DFT results

| compound | space group | theory | result |
|---|---|---|---|
| yttrium dioxycarbonate | Cmcm | r2SCAN | elastic constant (C11) 192 GPa; elastic constant (C12) 107 GPa; elastic constant (C13) 89.5 GPa; elastic constant (C22) 179 GPa; elastic constant (C23) 110 GPa; elastic constant (C33) 282 GPa |
| YMg$_2$CBi | P4/mmm | HSE06 | theoretical band gap 0.00 eV |